First-principles data

## RuNi3Cu2 (P3m1)
PET-OMat-S (machine-learned potential) results
elastic tensor component C44: 71.61 GPa
Poisson's ratio νH in the Hill approximation: 0.310
polycrystalline longitudinal elastic wave velocity vl: 5.641 km/s
transverse acoustic velocity vT in polycrystalline form: 2.961 km/s
Debye temperature from elastic wave velocities: 433.4 K